Within PET-OMat-S (machine-learned potential), Al3As2Sb [P3m1] is found to have a volume of 26 Å³ per atom.

An isolated sheet of ordered InSe0.5S0.5 [P63mc] (1 layer) was studied in HSE06@PBE (remark: doubtful), where its ionization energy equals 6.8 eV.